Simulation summary

Sn2S3Se (C2/m), sheet, 1 layer / PBE+D3(BJ) (remark: doubtful) / ionization potential (IP) 6.42 eV
As2Co2Th (P4/nmm), (100) facet, 4.1 Å film / DFT (PBEsol) / ionization potential (IP) 4.05 eV
boron nitride (BN), atomically thin sheet / DFT (PBEsol) / ionization potential (IP) 5.89 eV
AlB2P3 (Cmc2_1), (110) facet, 15.5 Å film / PBE0@PBE / ionization potential (IP) 5.74 eV
AgAlSSe (Cc), (010) facet, 4.1 Å film / DFT (PBE) / ionization potential (IP) 6.29 eV
silver(III) oxide (Ag2O3) (Fdd2), (010) facet, 6.4 Å film / DFT (PBEsol) / ionization potential (IP) 6.63 eV
zincblende gallium nitride (F-43m), (110) facet, 6.4 Å film / PBE+D3(BJ) / ionization potential (IP) 5.73 eV; vs experimental value: GaN (P63mc): ionisation energy 7.5 eV (p-type; sum of electron affinity and band gap)
CdSe3Zn2 (P3m1), (11-20) facet, 6.2 Å film / DFT (PBE) / ionization potential (IP) 5.70 eV
ordered AlP0.5Sb0.5 (R3m), (11-20) facet, 12.4 Å film / DFT (PBE) / ionization potential (IP) 4.87 eV
MgInAlO4 (R3m), (11-20) surface, 6.6 Å film / DFT (PBEsol) / ionization potential (IP) 5.91 eV
ordered KCl0.5Br0.5 (R-3m), (10-10) facet, 7.6 Å film / HSE06@PBE / ionization potential (IP) 6.00 eV
ordered Hf0.5Zr0.5Se2 (C2/m), atomically thin sheet, 2 layers / rev-vdW-DF2 / ionization potential (IP) 5.69 eV
tetradymite-type Sb2SeTe2 (R-3m), atomically thin sheet, 1 layer / PBE+D3(BJ) / ionization potential (IP) 4.88 eV
orthorhombic silver indium sulfide, (010) facet, 16.3 Å film / HSE06@PBE / ionization potential (IP) 6.55 eV
ordered Hg0.5Zn0.5Te (P3m1), (11-20) facet, 9.0 Å film / HSEsol / ionization potential (IP) 5.80 eV
indium monosulfide (InS) (C2/m), atomically thin sheet, 2 layers / HSE06@PBE / ionization potential (IP) 6.25 eV
sudovikovite (platinum diselenide), atomically thin sheet, 2 layers / rev-vdW-DF2 / ionization potential (IP) 5.11 eV
NaScSi2O6 (C2/c), (001) surface, 5.1 Å film / DFT (PBEsol) / ionization potential (IP) 5.92 eV
ordered Ga0.5Al0.5Sb (P3m1), (11-20) facet, 8.8 Å film / BLYP+D3 / ionization potential (IP) 4.51 eV
NaCl-type cesium fluoride, (110) facet, 17.1 Å film / DFT (PBEsol) / ionization potential (IP) 5.20 eV
GaSSeTl (P3m1), atomically thin sheet, 1 layer / PBE+D3(BJ) (remark: doubtful) / ionization potential (IP) 5.05 eV
ScAlN2 (R-3m), (10-10) surface, 5.3 Å film / MS2 / ionization potential (IP) 4.48 eV
zinc-blende GaP (F-43m), (110) surface, 7.7 Å film / HSE06@PBE / ionization potential (IP) 5.80 eV; vs experimental value: ionisation energy 5.98 eV (single crystal, (110) face, 1x1 surface)
wurtzite zinc telluride (P6_3mc), (10-10) facet, 14.8 Å film / DFT (PBEsol) / ionization potential (IP) 5.14 eV; vs experimental value: ZnTe (phase not stated): ionisation energy 5.76 eV (photothreshold)